Simulation summary

| Compound | Space group | Theory | Longitudinal wave velocity of the polycrystalline aggregate [km/s] | vt (polycrystal) [km/s] | Debye temperature from elastic wave velocities [K] |
|---|---|---|---|---|---|
| cubic Cd4Te3Se | P-43m | Stillinger-Weber (force field) | 3.566 | 1.939 | 202.2 |